| compound | space group | case | theory | result |
|---|---|---|---|---|
| triclinic KPH | P1, No. 1 | - | SCAN | formation enthalpy -0.40 eV atom⁻¹ |
| Pd3Ta2S8 | P-3m1 | - | HSE06+D3(BJ) | electron effective mass 1.42 m0 |
| tetragonal Fe$_3$CoPd$_2$Ni$_6$ | P4mm, No. 99 | (110)-plane biaxial strain: +1.5%, cell clamped out of plane | GGA-PBEsol | density of states within about 0.4 eV of the Fermi energy 0.865 states/eV per atom; DOS spin polarization near E$_F$ -57.74 %; largest atomic spin magnetic moment 3.013 μ_B; E$_{strained}$ − E$_{unstrained}$ 8.154 meV/atom; mean in-plane stress (negative in compression) 7.246 GPa |
| monoclinic Hf$_2$Ru$_3$Ni$_4$ | C2/m, No. 12 | - | PET-OMat-S (machine-learned potential) | K$_0$ 203 GPa |
| WIrNi2 | I4/mmm | - | r²SCAN | formation enthalpy -0.08 eV atom⁻¹ |
| cubic Rb$_3$CrH$_6$ | Fm$\bar{3}$m, No. 225 | - | PBEsol+DMFT | largest long-lived d-shell local moment in the paramagnetic state 3.293 μ_B; largest unscreened (instantaneous) d-shell local moment 3.469 μ_B |
| orthorhombic VIr$_2$ | Cmcm, No. 63 | - | SevenNet-0 (machine-learned potential) | average volume per atom 14.1 Å3/atom |
| orthorhombic RbCuZnS$_2$ | Cmme, No. 67 | - | TM | average volume per atom 21.9 Å3/atom |